Computed values

crystal, symmetry, case, functional, volume [Å³ per atom]
C1 N1 Ti2 V2, C2/m, (001)-plane biaxial strain: +0.5%, PET-OMAD-S (machine-learned potential), 11.5